With r2SCAN, we obtain for N in an interstitial position (Nᵢ) in alpha-aluminium oxide (#167) (net charge +3 e) (remark: metastable, as the same atoms form a lower defect) a q_Bader(Al) averaged over 2 atoms 2.5 Å from the defect center of 2.50 e, a Bader charge of one O atom 2.8 Å from the defect center of -1.66 e, a q_Bader(Al) averaged over 2 atoms 2.9 Å from the defect center of 2.51 e, a q_Bader(O) averaged over 2 atoms 3.0 Å from the defect center of -1.67 e and a Bader charge of one O atom 3.8 Å from the defect center of -1.67 e.
With r2SCAN on r2SCAN+rVV10 geometries, we obtain for a surface Al atom (bonded to 10 Al, and to Mo of the adsorbate; 2.2 Å below the adsorbate-free surface's top heavy atom) beside the adsorbed product of the step MoO2Cl* → MoO2* + Cl* (earlier: MoO2Cl2 dissociates at its bond to Cl) on uncovered (111) face of aluminum (surface coverage 0.91 nm⁻²) (remark: the product may have lower forms) an Al Bader charge (ground state) of 0.32 e and a QTAIM charge of Al in the presence of the core hole, including the hole's charge of -1.42 e.
With r2SCAN, we obtain for a vacancy of Al in zinc-blende AlAs (F-43m) (charge -3, atom: Al with 4 As at 2.40 to 2.49 Å, 3.9 Å from the defect) a net Bader charge on Al in the ground state of 1.96 e and a change in Al Bader charge relative to the perfect crystal of -0.03 e.
With r2SCAN on r2SCAN+rVV10 geometries, we obtain for an Al atom (bonded to 2 C and Cl, and to 3 Ru of the surface) of intact adsorbed AlMe2Cl on uncovered (0001) face of ruthenium (surface coverage 0.99 nm⁻²) (remark: at best metastable, as a reacted form is lower) an Al Bader charge (ground state) of 2.23 e, a QTAIM charge of Al in the presence of the core hole, including the hole's charge of 1.76 e and a change in adsorbate Bader electron population from the ground state to the core-hole state (overestimates electron transfer) of 1.16.
Calculations on a surface Al atom (bonded to 6 Ru and 2 Al, and to F of the adsorbate; level with the adsorbate-free surface's top heavy atom; one of 2 alike) beside reacted NF3 (split into N (on Al and Ru) and 3 × F (on Al and Ru)) on bare, unpassivated (110) RuAl (surface coverage 1.00 nm⁻²) with r2SCAN on r2SCAN+rVV10 geometries (remark: other products may be lower) yield an Al Bader charge (ground state) of 2.03 e and a QTAIM charge of Al in the presence of the core hole, including the hole's charge of 0.89 e.
With r2SCAN on r2SCAN+rVV10 geometries, we obtain for an Al atom (bonded to 3 Br, and to 3 Cu of the surface) of intact adsorbed AlBr3 on bare Cu(111) (coverage 1.14 per nm²) an Al Bader charge (ground state) of 1.89 e, a QTAIM charge of Al in the presence of the core hole, including the hole's charge of 1.21 e and a change in adsorbate Bader electron population from the ground state to the core-hole state (overestimates electron transfer) of 1.25.
Calculations on a surface Al atom (bonded to 6 Ni and 2 Al, and to 2 F of the adsorbate; 0.3 Å above the adsorbate-free surface's top heavy atom) beside reacted F2 (split into 2 × F (on Al)) on bare NiAl(110) (coverage 1.08 per nm²) with r2SCAN on r2SCAN+rVV10 geometries (remark: other products may be lower) yield an Al Bader charge (ground state) of 1.97 e and a QTAIM charge of Al in the presence of the core hole, including the hole's charge of 0.98 e.
Calculations on a surface Al atom (bonded to 3 N and F; 1.8 Å below the adsorbate-free surface's top heavy atom) beside reacted AlMe2Cl (split into C2H6Al (on Al and F) and Cl (on Al)) on AlN(0001), with three F for every four top Al atoms (coverage 1.00 per nm²) with r2SCAN on r2SCAN+rVV10 geometries (remark: the slab has an unscreened polarization field; other products may be lower) yield an Al Bader charge (ground state) of 2.43 e and a QTAIM charge of Al in the presence of the core hole, including the hole's charge of 2.69 e.